First-principles data

We ran HSE06 on r2SCAN geometries on an O atom (bonded to 3 In and 1 Zn; 3.04 Å from the defect) at interstitial H (charge -1; as a hydroxyl; nearest metals In at 2.5 Å, Zn at 2.5 Å, In at 2.6 Å, In at 2.7 Å and In at 3.0 Å) in amorphous indium-zinc oxide (2:1 In:Zn) (remark: such values missed their lab check; a learned potential made the glass; it may ionize in a larger cell; metals trap two of the electrons, and in HSE06 such forms are almost never as stable as charge +1) and found that its ¹⁷O C_Q is 3.62 MHz.
We ran DFT (PBEsol) on Ru diffusion in bulk Mo (remark: the same calculation in r2SCAN missed its lab check) and found that its substitutional ruthenium energy relative to the most stable ruthenium state there is 0.00 eV and its energy difference between the substitutional Ru–vacancy pair on Mo sites and the most stable state of Ru there is 2.63 eV.
When the band of the twist of NH2 bonded to Al and Hf (mixed with the wag of NH2 bonded to Al and Hf; one mode per cell) at the reacting site before the step N-H* + N-Hf(NH2)3* → (N)2Hf(NH2)2* + NH3 (earlier: HfCl4 binds at N-H and loses Cl as HCl, then NH3 replaces the grafted group's Cl with NH2, releasing HCl (three times)) on AlN(10-10) with NH2 and H coadsorbed one per site on all first-layer Al and N atoms respectively (cell area 0.9 nm²) is calculated with DFT (PBEsol) (remark: not checked against measurements; another conformer than in r2SCAN+rVV10), the absolute IR intensity A per cell (E-field perpendicular to the surface) is 0.4 km/mol.
When a Ga vacancy near the interface of pseudomorphic Al0.25Ga0.75N on GaN(0001) (1.6 Å into the GaN from interface 2, the N face, (000-1), of GaN against Al0.25Ga0.75N, at a site bonded to 4 N, Fermi level at the VBM of GaN, against α-Ga) is calculated with DFT (r2SCAN) (remark: one site in one model; a broken-symmetry spin state; not checked against measurements), the defect formation energy in charge state +1 is 7.44 eV.
We ran RPBE on r2SCAN geometries on the recoil ejection of WF from the surface of initially adsorbate-free W(110) slab with F added at an areal density of 1.2 nm⁻² (kick along the outward normal to the group WF as a whole with ligands that it shared with its neighbours, which has 10 W-W and 1 F-W bonds to the surface and whose W lies 1.62 Å below the highest atom, 0.85 nm² cell at 0 K) (remark: the same calculation in r2SCAN missed its lab check on differences between elements' cohesive energies) and found that its unrelaxed removal energy of neutral WF (all atoms fixed) is 9.20 eV.
We ran HSE06 on r2SCAN geometries on an O atom (bonded to 4 In; 2.98 Å from the defect) at an O vacancy holding one H (charge +1; as H on metal; the missing O was bonded to 2 In and 2 Ga; nearest metals Ga at 1.9 Å, In at 2.1 Å, In at 2.3 Å, Ga at 2.5 Å and Ga at 3.7 Å) in amorphous indium-gallium oxide (1:2 In:Ga) (remark: such values missed their lab check; a learned potential made the glass; the structure isn't a minimum in HSE06) and found that its ¹⁷O C_Q is -3.10 MHz.
When the reaction SiClCH3* → CH3* + SiCl* on Si-terminated HfSi(210) (axes b < c < a) is calculated with r2SCAN+rVV10//rev-vdW-DF2 (remark: the same calculation in rev-vdW-DF2 missed its lab check), the E_TS − E_IS, with the adsorbed reactant as initial state is 1.41 eV.
We ran r2SCAN+rVV10 on (allyl)(cyclopentadienyl)palladium adsorbed on bare Cu(111) (molecular adsorbate, areal density 1.14 nm⁻²) (remark: this method missed its lab check; partly dissociated, with a bond stretched by over 18%) and found that its binding energy to the surface (negative if bound) is -1.96 eV.
We ran DFT (r2SCAN) on Be on Ga's site next to C on O's site in β-Ga2O3 (C2/m) (charge +3, on the Ga site with 6 O at 1.94 to 2.07 Å and the O site with 4 Ga at 1.87 to 2.07 Å) and found that its mean Bader charge on 2 Ga atoms at 3.2 Å from the defect centre is 1.98 e, its O Bader charge (one atom, 3.5 Å from the defect center) is -1.38 e, its O Bader charge (one atom, 3.6 Å from the defect center) is -1.27 e, its mean Bader charge on 2 Ga atoms at 3.7 Å from the defect centre is 1.89 e and its O Bader charge (one atom, 4.0 Å from the defect center) is -1.29 e.
We ran ωB97M-V//r2SCAN+rVV10 on the etch reaction SnF4(s) + 4 CF3COOH(g) → Sn(CF3COO)4(g) + 4 HF(g) of bulk SnF4 (I4/mmm) (remark: only r2SCAN+rVV10 has a lab check's verdict) and found that its overall ΔE per removed atom is 1.77 eV.
When a Zn atom (bonded to 4 O; 3.47 Å from the defect) (the higher in coupling of 2 such) at an O vacancy holding one H (charge -1; as H on metal; the missing O was bonded to 2 Ga and 1 Zn; nearest metals Ga at 1.2 Å, Ga at 1.8 Å, Zn at 2.1 Å, Ga at 3.4 Å and Ga at 3.7 Å) in amorphous Ga-Zn oxide (Ga:Zn = 1:1) is calculated with HSE06 on r2SCAN geometries (remark: such values missed their lab check; a learned potential made the glass; metals trap two of the electrons), the ⁶⁷Zn quadrupole coupling constant (C_Q) is 14.4 MHz.
We ran r2SCAN+rVV10 on initially clean Nb(110) after adsorption of 1.1 F atoms per nm² (0.92 nm² surface cell) and found that its mean QTAIM (Bader) atomic charge of added F bonded to 3 Nb is -0.80 e and its average F-Nb distance for added F with 3 bonded Nb neighbors is 2.237 Å.
We ran r2SCAN with semicore states on an O atom (bonded to 2 In and 1 Zn at 2.02 to 2.20 Å) in amorphous In-Zn oxide (In:Zn = 1:2) (defect-free, quenched sample 7) (remark: such values missed their lab check; a learned potential made the glass) and found that its ¹⁷O C_Q is 3.34 MHz.
When the gas-phase reaction Ru(acac)2(CO) + C6H5OH → RuH(OC6H5)(acac)2(CO) (second reactant: a molecular model of a phenolic hydroxyl; surface modeled: an oxidised carbon mask, or a resist; acac: acetylacetonate) is calculated with ωB97M-V//ωB97X-D3(BJ) (remark: not checked against measurements; a species has a lower, rearranged form; the path may end in a higher isomer of the product; a species is a high-lying triplet, not what would really form), the 298 K reaction enthalpy is 179.5 kJ mol⁻¹, the ΔG_rxn (100 °C, 1 bar) is 236.3 kJ mol⁻¹, the ΔG_rxn (200 °C, 1 bar) is 252.9 kJ mol⁻¹, the ΔG_rxn (300 °C, 1 bar) is 269.3 kJ mol⁻¹ and the ΔG_rxn (400 °C, 1 bar) is 285.7 kJ mol⁻¹.
We ran DFT (r2SCAN) on Cu diffusion in Al (bulk) (remark: this method missed its lab check) and found that its migration barrier of the Cu_Al–V_Al complex is 0.65 eV.
We ran LAK on r2SCAN geometries on an O atom (bonded to 3 Ga at 1.89 to 1.98 Å) in amorphous indium-gallium oxide (1:5 In:Ga) (pristine, quenched model 3) (remark: such values missed their lab check; a learned potential made the glass) and found that its ¹⁷O C_Q is 4.63 MHz.
When Ir(acac)(CO)2 on the Al-precovered Ir(211) slab, 4.4 Al nm⁻² (1.82 nm² cell, acac: acetylacetonate) is calculated with optB88-vdW//rev-vdW-DF2 (remark: the same calculation in rev-vdW-DF2 missed its lab check on clean surfaces; an adsorbed state may be short-lived), the ΔE_ads (negative for stable adsorption) is -3.98 eV and the shift in adsorption energy vs. the clean surface (positive if weaker) is 0.27 eV.
We ran optB88-vdW//rev-vdW-DF2 on the reaction Sc(Me-amd)Cp2(g) + Al(N(CH3)2)3(g) → ScAl(s) + 15/2 C2H2(g) + 5 HCN(g) + 17/2 H2(g) (Me-amd: N,N'-dimethylacetamidinate) (remark: this method missed its lab check, putting depositions too far uphill) and found that its E_elec(products) − E_elec(reactants) is 30.96 eV, its free energy of reaction, ΔG_r, at 200 °C and a partial pressure of 1 bar for each gas is 14.78 eV, its free energy of reaction, ΔG_r, at 300 °C and a partial pressure of 1 bar for each gas is 12.00 eV and its free energy of reaction, ΔG_r, at 400 °C and a partial pressure of 1 bar for each gas is 9.19 eV.
When a Zn atom (bonded to 4 O; 3.56 Å from the defect) at an O vacancy holding one H (charge +1; as H on metal; the missing O was bonded to 5 Zn; nearest metals Zn at 1.9 Å, Zn at 2.3 Å, Zn at 2.3 Å, Zn at 2.4 Å and Zn at 2.7 Å) in amorphous Ga-Zn oxide (Ga:Zn = 1:5) is calculated with LAK on r2SCAN geometries (remark: such values missed their lab check; a learned potential made the glass), the ⁶⁷Zn quadrupole coupling constant (C_Q) is -21.7 MHz.
We ran r2SCAN+rVV10 on rev-vdW-DF2 geometries on an ordered monolayer of the phosphonic acid C7H9O3P (R-PO(OH)2 → RPO3H* + H*, R = benzyl, H* on a surface anion) on bare (001)-oriented monoclinic HfO2 surface (remark: this kind of calculation missed its lab check; at one density or more, includes a rearrangement of the surface; at one density or more, protons moved, so the layer isn't quite the equation's product) and found that its grafting density that minimizes the energy per molecule (candidates 2.53 and 3.79) is 2.53 molecules/nm².
We ran DD-r2SCAN on the Al(Si)–Cu(i) center in alpha-quartz SiO2 (#154) (ground-state configuration in each charge state) (remark: not checked against measurements) and found that its relaxation volume at charge +1, Fermi level at the top of the valence band is 14.3 Å^3 and its ΔV_rel (q = +1, E_F = E_C) is 34.9 Å^3.
We ran LAK on r2SCAN geometries on a Zn atom (bonded to 3 O; to 4 O without the defect; 2.31 Å from the defect) at an O vacancy holding two H (charge +2; as one H on metal and a hydroxyl; the missing O was bonded to 1 Ga and 3 Zn; nearest metals Ga at 1.7 Å, Zn at 2.1 Å, Zn at 2.3 Å, Zn at 2.9 Å and Ga at 3.4 Å) in amorphous gallium-zinc oxide (1:2 Ga:Zn) (remark: such values missed their lab check; a learned potential made the glass) and found that its ⁶⁷Zn quadrupole coupling constant (C_Q) is 47.6 MHz.
We ran PBEsol ΔSCF on r2SCAN geometries on an added F atom (bonded to 1 Al at 1.90 Å and 4 Ti at 2.13 to 2.17 Å; 4.1 Å into the electrode from the electrode's outer plane) at interstitial F (4.1 Å into the electrode from the electrode's outer plane) in a stack of Ti3AlC(001)/m-HfO2(001)/Ti3AlC(001) MIM structure (remark: atoms' shifts narrowly missed their lab check; one small model of the interface; the stack's own moments are left out) and found that its F 1s BE (vs. E_F, calibrated to one measured line) is 687.42 eV.
When a Ga atom (bonded to 4 O; 2.97 Å from the defect) at interstitial H (charge +1; as a hydroxyl; nearest metals Zn at 2.3 Å, Zn at 2.5 Å, Ga at 2.7 Å, Ga at 3.0 Å and In at 3.0 Å) in melt-quenched amorphous InGaZnO4 (quench rate 270 K/ps) is calculated with DFT (r2SCAN) (remark: not checked against measurements; a learned potential made the glass; without the cell's charged background, about 0.2 eV higher per unit of positive charge; with the core hole its sign may differ), the Ga 1s BE shift (initial state only) vs. mean Ga BE of the defect-free film is 0.02 eV and the Ga 1s BE shift (initial state only, same atom, defective minus pristine) is 0.16 eV.
When a free-standing 2.96 nm thick (101) film of Al3Hf (I4/mmm) (D022 structure, 33 atomic layers, both faces Al-terminated and cut 0.90 Å above the next Al layer, 300 K, current along [1-1-1]) is calculated with PBEsol + non-self-consistent spin-orbit coupling on rescaled r2SCAN geometries (remark: not checked against measurements; partly reconstructed from the ideal cut), the ballistic conductance per unit width is 14.8 G₀/nm, the ballistic conductance per unit cross-sectional area is 0.389 ×10¹⁵ S/m², the Sharvin conductance per unit area relative to the bulk value is 0.811 and the fraction of bulk conductivity at the same constant scattering time is 0.671.
When a bilayer of α-In2Se3-type In2S3 (fourfold side up) on α-In2Se3-type In2S3 (fourfold side down) in AbBcA AcBbA stacking (biaxial strain ε = +4%, site order: bottom to top, uppercase = anion) is calculated with rev-vdW-DF2 (remark: not checked against measurements), the energy measured from that of the AbBcA BaCcB stacking sequence is 126.42 meV per unit cell and the interlayer gap Δz between the interfacial atomic planes is 3.732 Å.
When one tungsten atom incorporated on the titanium sublattice of C54-type TiSi2 at 4.7 Å below the silicon-terminated (111) face (lattice parameters a < b < c) is calculated with rev-vdW-DF2 (remark: the clean surface is partly reconstructed), the shortest d(W–Ti) is 3.17 Å.
When Cl transfer to the surface (SiCl4* → SiCl3* + Cl*) on the Si-terminated NiSi2(111) slab with a preadsorbed Ni layer of 15.6 atoms nm⁻² (surface cell area 1.15 nm²) is calculated with rev-vdW-DF2 (remark: this method missed its lab check on clean surfaces' barriers; DFT didn't follow the whole path; it binds differently on the clean surface), the transition-state destabilisation relative to the clean surface, both energies referenced to the gas (positive = less stable) is -0.78 eV.
When Sc(Hf) in ordered Hf0.5Zr0.5O2 (#7) (polar orthorhombic phase, Hf and Zr in alternate (001) planes, charge 0, spin 1/2, about C1 symmetry, nucleus: O with 2 Zr at 2.04 to 2.14 Å and 1 Hf at 2.15 Å, 2.77 Å from the atom with the most spin) is calculated with DD-PBE0 on HSE06 geometries (remark: a lower, rearranged state exists), the isotropic hyperfine interaction with the oxygen-17 nucleus is -4.76 MHz, the ¹⁷O dipolar hyperfine coupling T (A∥ = a_iso + 2T) is -4.54 MHz, the eQV_zz/h at the ¹⁷O nucleus is 2.17 MHz and the net unpaired spin inside the atomic Voronoi polyhedron is 0.024 electrons.
When a Cl atom (bonded to As of the surface) of reacted Cl2 (split into Cl (on In) and Cl (on As)) on bare In0.5Ga0.5As (110) substrate (adsorbate coverage of 0.69 per nm²) is calculated with r2SCAN ΔSCF on r2SCAN+rVV10 geometries (remark: not checked against measurements; the alloy is an ordered stand-in; other products may be lower), the chemical shift ΔE_b of the chlorine 2p3/2 binding energy relative to chlorine bonded to chlorine in Cl2 vapour is -4.37 eV, the initial-state contribution to the Cl 2p3/2 core-level shift relative to Cl bonded to Cl in gas-phase Cl2 is -1.36 eV and the Cl 2p3/2 final-state shift with respect to Cl bound to Cl in gas-phase Cl2 is -3.01 eV.
When the reaction Rh(C2H4)2(acac)* → Rh(CH3C(O)CHC(CH2)O)(C2H4)2* + H* on Rh(211) precovered with 7.9 NH per nm² (1.78 nm² cell, acac: acetylacetonate) is calculated with r2SCAN+rVV10//rev-vdW-DF2 (remark: the same calculation in rev-vdW-DF2 missed its lab check on clean surfaces' barriers; the slab's lower magnetic state isn't used), the E_TS − E_IS, with the adsorbed reactant as initial state is 1.39 eV and the transition-state energy referenced to the vapour-phase reactant is -0.18 eV.
When beryllium-doped Hf0.5Zr0.5O2 in the polar Pca2_1 phase, Be on 3.12% of cation sites with compensating V_O on 1.56% of O sites ((001) epitaxial film, biaxial strain of -2%, alloy modelled by one Zr16Hf15BeO63 SQS, spatially uniform switching where the spacer layers turn polar and the polar layers turn into spacers) is calculated with r2SCAN+rVV10, the V_TS per cation is 32.54 Å^3 and the theoretical band gap (at the transition state) is 4.49 eV.